Calculated properties

| formula | theory | result |
|---|---|---|
| SiIOC(CH$_{3}$)(CHC(CH$_{3}$)(O)) adsorption on Ni/Si-terminated NiSi(111) | rev-vdW-DF2 | shortest bond from adsorbate C to surface Si 1.96 Å; shortest bond from adsorbate O to surface Si 1.69 Å; shortest bond from adsorbate Si to surface Si 2.34 Å; longest C-C bond length within the adsorbate 1.57 Å; longest C-O bond length within the adsorbate 1.47 Å; O-Si bond length within the adsorbate 1.66 Å |
| cyclo[CH(SiH$_{3}$)CHCHCHCH]* on Co/Si-terminated CoSi$_{2}$(110) | rev-vdW-DF2 | shortest bond from adsorbate C to surface Si 1.97 Å; shortest bond from adsorbate C to surface Co 2.11 Å; Si-H bond length within the adsorbate 1.49 Å; Si-C bond length within the adsorbate 1.90 Å; longest C-C bond length within the adsorbate 1.55 Å |